DFT results

## an extra Cl atom in amorphous Ru80P20, in one cell, at the most stable site, with nearby atoms Ru 2.31, Ru 2.34, Ru 2.38, Ru 2.47, Ru 2.56, Ru 2.79 Å away, without zero-point energy
DFT-r2SCAN results
remark: not checked against measurements; a most stable site has a host atom moved to another place, and a lower one may have been missed; a learned potential made the glass
solution energy E_sol at the lowest-energy site (per atom, referenced to Cl2 gas): 1.57 eV

## excess carbon atom in a-Ru70Ta30, in one cell, at the most stable site, with nearby atoms Ru 2.05, Ru 2.11, Ru 2.13, Ru 2.16, Ta 2.35, Ru 2.36, Ta 2.49 Å away, without zero-point energy
RPBE on rescaled r2SCAN geometries results
remark: not checked against measurements; a learned potential made the glass
E_s at the most stable site per atom (diamond reference): -0.34 eV

## an extra Br atom in amorphous Ti37Al27C36, in one cell, at the most stable site, with nearby atoms Al 2.51, Ti 2.62, Ti 2.66, Ti 2.74 Å away, without zero-point energy
DFT-r2SCAN results
remark: not checked against measurements; the glass itself settled at a site, which makes this unsure; a most stable site has a host atom moved to another place, and a lower one may have been missed; a learned potential made the glass
solution energy E_sol at the lowest-energy site (per atom, referenced to Br2 gas): -0.14 eV

## excess chlorine atom in a-W2C, in one cell, at the most stable site, with nearby atoms W 2.36, W 2.36, W 2.44, W 2.50, C 2.63, W 2.88 Å away, without zero-point energy
RPBE on rescaled r2SCAN geometries results
remark: not checked against measurements; a site's energy may be too low, if the glass itself settled; a most stable site has a host atom moved to another place, and a lower one may have been missed; a learned potential made the glass
solution energy E_sol at the lowest-energy site (per atom, referenced to Cl2 gas): 1.70 eV

## an extra O atom in amorphous Ru80P20, in one cell, at the most stable site, with nearby atoms Ru 1.92, Ru 2.04, Ru 2.05, Ru 2.10 Å away, without zero-point energy
PBEsol on rescaled r2SCAN geometries results
remark: not checked against measurements; a most stable site has a host atom moved to another place, and a lower one may have been missed; a learned potential made the glass
lowest site solution energy per atom referenced to gaseous O2 in its triplet state: -0.66 eV

## excess sulfur atom in a-MoN, in one cell, at the most stable site, with nearby atoms Mo 2.32, Mo 2.41, Mo 2.53, Mo 2.58, N 2.63, N 2.64 Å away, without zero-point energy
PBEsol on rescaled r2SCAN geometries results
remark: not checked against measurements; a cell of the glass isn't fully settled; a most stable site has a host atom moved to another place, and a lower one may have been missed; a learned potential made the glass
lowest site solution energy per atom referenced to gaseous S2 in its triplet state: -2.17 eV

## excess nitrogen atom in a-Ti35Al15N50, in one cell, at the most stable site, with nearby atoms Al 1.98, Al 2.01, Ti 2.13, Ti 2.38, Ti 2.46, Ti 2.69, Ti 2.70 Å away, without zero-point energy
PBEsol on rescaled r2SCAN geometries results
remark: not checked against measurements; a learned potential made the glass
solution energy E_sol at the lowest-energy site (per atom, referenced to N2 gas): -1.92 eV

## excess oxygen atom in a-Cu50Ta50, average over simulation cells, zero-point energy not included
PBEsol on rescaled r2SCAN geometries results
remark: not checked against measurements; the glass itself settled at a site, which makes this unsure; a most stable site has a host atom moved to another place, and a lower one may have been missed; a learned potential made the glass
lowest site solution energy per atom referenced to gaseous O2 in its triplet state: -4.07 eV

## excess nitrogen atom in a-W36Si14N50, average over simulation cells, zero-point energy not included
PBEsol on rescaled r2SCAN geometries results
remark: not checked against measurements; the glass itself settled at a site, which makes this unsure; a learned potential made the glass
solution energy E_sol at the lowest-energy site (per atom, referenced to N2 gas): -1.50 eV

## excess oxygen atom in a-Zr41Si11N48, in one cell, at the most stable site, with nearby atoms Si 1.71, Zr 2.16, Zr 2.17 Å away, without zero-point energy
RPBE on rescaled r2SCAN geometries results
remark: not checked against measurements; the glass itself settled at a site, which makes this unsure; a site's energy may be too low, if the glass itself settled; a most stable site has a host atom moved to another place, and a lower one may have been missed; a learned potential made the glass
lowest site solution energy per atom referenced to gaseous O2 in its triplet state: -4.87 eV

## excess carbon atom in a-TaC, one simulation cell, preferred (lowest-energy) site, with Ta at 2.13, 2.15, 2.19, 2.20, 2.36 Å, ZPE neglected
DFT-r2SCAN results
remark: not checked against measurements; the glass itself settled at a site, which makes this unsure; a cell of the glass isn't fully settled; a most stable site has a host atom moved to another place, and a lower one may have been missed; a learned potential made the glass
E_s at the most stable site per atom (diamond reference): -1.05 eV

## excess nitrogen atom in a-Ru72B28, one simulation cell, preferred (lowest-energy) site, with Ru at 1.98, 1.99, 2.02, 2.03, 2.05 Å, ZPE neglected
PBEsol on rescaled r2SCAN geometries results
remark: not checked against measurements; a most stable site has a host atom moved to another place, and a lower one may have been missed; a learned potential made the glass
solution energy E_sol at the lowest-energy site (per atom, referenced to N2 gas): -0.02 eV

## excess hydrogen atom in a-W4N, average over simulation cells, zero-point energy not included
RPBE on rescaled r2SCAN geometries results
remark: not checked against measurements; a learned potential made the glass
solution energy E_sol at the lowest-energy site (per atom, referenced to H2 gas): -0.06 eV

## excess fluorine atom in a-Ta75Si25, single cell, lowest-energy site, Ta neighbors at 2.18, 2.18, 2.23 and 2.25 Å, no ZPE
PBEsol on rescaled r2SCAN geometries results
remark: not checked against measurements; a learned potential made the glass
solution energy E_sol at the lowest-energy site (per atom, referenced to F2 gas): -2.12 eV

## excess nitrogen atom in a-Ir45Ta55, average over simulation cells, zero-point energy not included
PBEsol on rescaled r2SCAN geometries results
remark: not checked against measurements; a learned potential made the glass
solution energy E_sol at the lowest-energy site (per atom, referenced to N2 gas): -2.80 eV

## excess chlorine atom in a-Ta4N5, single cell, lowest-energy site, Ta neighbors at 2.43, 2.57, 2.72 and 3.11 Å, no ZPE
PBEsol on rescaled r2SCAN geometries results
remark: not checked against measurements; a cell of the glass isn't fully settled; a most stable site has a host atom moved to another place, and a lower one may have been missed; a learned potential made the glass
solution energy E_sol at the lowest-energy site (per atom, referenced to Cl2 gas): -1.15 eV